First-principles data

We ran vdW-DF3-opt2 on Mg2Si [Fm-3m] (+2% uniaxial strain along [111]) and found that its strain energy E_s is 2.683 meV/atom and its uniaxial stress (+ tensile, − compressive) is 2.022 GPa. We ran GGA-PBEsol on trigonal yttrium aluminum germanide (YAl2Ge2) [#164] and found that its lowest Γ-point phonon frequency excluding acoustic modes (imaginary reported as negative) is 110.8 cm⁻¹. We ran PET-OMat-S+D3(BJ) (machine-learned potential) on rhombohedral Mg2SrTeO6 [#148] (external pressure of 10 GPa) and found that its volume per atom is 12.0 Å^3/atom. We ran AM05 on monoclinic ordered Zn0.5Cd0.5CN2 [#10] (remark: doubtful: it includes the strain energy of another functional's geometry) and found that its E_mix (ref. CdCN2 and ZnCN2, both R-3m) is 18.02 meV/atom. When Au3Zn [P4/mmm] is calculated with PET-OMAD-S (machine-learned potential) (remark: without LO-TO splitting), the ω_max(Γ) is 178 cm⁻¹. When rhombohedral calcium bismuth zirconium oxide (CaBi2ZrO6) [#148] is calculated with GGA-PBEsol, the hole conductivity effective mass (directional harmonic mean) is 1.390 m_e, the G_Hill is 48.42 GPa, the isotropic Young's modulus in the Voigt–Reuss–Hill (VRH) scheme is 122.0 GPa, the single-crystal elastic constant C11 is 169.8 GPa and the single-crystal elastic constant C12 is 75.75 GPa. When trigonal Ge2Si [#156] is calculated with GGA-PBEsol, the formation energy is 0.02 eV per atom. When orthorhombic PtGeTe [#31] is calculated with PET-MAD-S 1.6 (machine-learned potential), the volume per atom is 21.7 Å^3/atom. We ran r²SCAN on orthorhombic Ca2RhPdGa intermetallic [#44] and found that its ρ is 5.712 g/cc, its average distance from each atom to its closest neighbor is 2.711 angstrom, its length of lattice vector a is 4.111 angstrom, its b lattice parameter is 8.803 angstrom, its unit cell dimension c is 5.771 angstrom and its ⟨d⟩ from the Pd site to its 10 NNs is 2.918 angstrom. When rhombohedral ordered GaAs0.5Sb0.5 [#166] is calculated with PET-OMAD-S (machine-learned potential), the formation energy is -0.01 eV per atom. We ran TM on Sr3VAsO8 [R3m] and found that its volume per atom is 14.0 Å^3/atom. When cubic rubidium rhodium hydride (Rb3RhH6) [#225] (-2.4% strain applied along the [110] axis) is calculated with GGA-PBEsol, the calculated bandgap energy is 2.98 eV. When orthorhombic CdCu2GeS2Te2 [#42] is calculated with evGW0@r2SCAN, the calculated lowest direct band-gap energy E_dir is 0.509 eV. We ran r²SCAN on trigonal indium gallium telluride (In2GaTe3) [#164] (biaxially strained by +2% in the (0001) plane) (remark: doubtful) and found that its strain energy E_s is 4.147 meV/atom. When tetragonal strontium palladium phosphide (SrPdP) [#109] (-1% strain applied along the [100] axis) is calculated with r²SCAN, the lowest Γ-point phonon frequency excluding acoustic modes (imaginary reported as negative) is 101.5 cm⁻¹. When tetragonal mercury fluoride (HgF) [#139] (external pressure of 4 GPa) is calculated with LDA, the calculated bandgap energy is 1.10 eV. We ran optB88-vdW on monoclinic TaRbSI4 [#5] and found that its conduction-band effective mass is 0.90 m_e. We ran r2SCAN+rVV10 on monoclinic Pd2Cu3 intermetallic [#12] and found that its electronic density of states near the Fermi level (within about 0.2 eV) is 0.304 states/eV per atom. We ran PET-OMat-S (machine-learned potential) on monoclinic ordered Sn0.5Ge0.5Se2 [#5] (ε = -3% along [100], all other strain components zero) (remark: without LO-TO splitting) and found that its ω_max(Γ) is 272 cm⁻¹. We ran HSE on trigonal SnHfSSe3 [#156] (external pressure of 1.5 GPa) and found that its calculated lowest direct band-gap energy E_dir is 1.691 eV. When rhombohedral GeBi2Te4 [#166] (+0.75% strain applied along the [1-100] axis) is calculated with r2SCAN+rVV10, the lowest Γ-point phonon frequency excluding acoustic modes (imaginary reported as negative) is 18.13 cm⁻¹. When monoclinic Pb3STeSe [#12] is calculated with PET-OMat-S (machine-learned potential), the formation energy is -0.49 eV per atom. We ran r²SCAN on rhombohedral ordered In0.5Al0.5Sb [#160] and found that its volume per atom is 32.2 Å^3/atom. We ran r2SCAN-L on tetragonal Ti4RuCu3 intermetallic [#99] and found that its formation energy is -0.15 eV per atom.